gas-phase protolysis Pt(CH3)Cp(OH)2 + H2O → PtCp(OH)3 + CH4 by transition-state theory with Eckart tunneling on PW6B95-D3(BJ)//ωB97X-D3(BJ) (remark: the same calculation in ωB97M-V missed its lab check on rates) => log10 of the bimolecular rate constant in cm³/(molecule·s) at 100 °C (high-pressure limit) -41.6, log10 of the bimolecular rate constant in cm³/(molecule·s) at 200 °C (high-pressure limit) -35.9, log10 of the bimolecular rate constant in cm³/(molecule·s) at 300 °C (high-pressure limit) -32.1, log10 of the bimolecular rate constant in cm³/(molecule·s) at 400 °C (high-pressure limit) -29.3
Si-O bond cleavage in Si(OSiH₃)₃-OH by H2O(aq) aided by AcOH, with Si(OSiH₃)₃-OH as a model cluster for SiO₂, 3 extra explicit H2O, [etchant] = 1 M, associative pathway by ωB97M-V/SMD//B3LYP-D4 (remark: this method missed its lab check) => Gibbs energy of activation at 25 °C taken as the largest increase from the reactants or any preceding minimum 73.0 kJ mol⁻¹, base-10 logarithm of the per-bond Eyring rate in s⁻¹ at 25 °C and an etchant concentration of 1 mol L⁻¹ 0.0, log10 k_Eyring (second order, per bond, k in L mol⁻¹ s⁻¹, dilute limit, 25 °C) 0.0